{"formula": "Nb", "sg": "Im-3m", "case": "free-standing 1.52 nm diameter [100] nanowire, 33 atoms per repeat", "xc": "PBEsol on rescaled r2SCAN geometries", "remark": "this method missed its lab check on elements' work functions", "work function Φ [eV]": 3.96}
{"formula": "the reaction Al(CH3)ClI* → AlClI* + CH3* on Al-terminated Al3Ti(110)", "xc": "rev-vdW-DF2", "remark": "this method puts whole depositions too far uphill", "ΔE_rxn (species adsorbed separately) [eV]": 0.31}
{"formula": "β-trisilicon tetranitride", "case": "selenium replacing nitrogen (Se_N), charge -3, on the N site with 3 Si at 1.73 to 1.74 Å", "xc": "r2SCAN meta-GGA", "remark": "such values missed their lab check", "ΔE_B(N 1s) w.r.t. perfect bulk (initial-state approx., 1 atom, 4.1 Å from defect center) [eV]": -1.23}
{"formula": "Ga-Zn-O in the amorphous phase (Ga:Zn at. ratio 1:1)", "case": "Zn atom (bonded to 4 O; 3.12 Å from the defect) at interstitial H (charge -1; as a hydroxyl; nearest metals Ga at 2.5 Å, Ga at 2.5 Å, Zn at 2.5 Å, Zn at 2.6 Å and Zn at 2.8 Å)", "xc": "HSE06 on r2SCAN geometries", "remark": "such values missed their lab check; a learned potential made the glass; metals trap two of the electrons, and in HSE06 such forms are almost never as stable as charge +1", "⁶⁷Zn NQCC (C_Q) [MHz]": -13.7}